Computed values

Hg₆S₅Te (P3m1); PBEsol; volume: 27 Å3/atom
ScBi₂FeO₆ (R3), +1.5% (0001) biaxial strain; PET-OMat-S (machine-learned potential) (remark: not the ground state); volume: 14 Å3/atom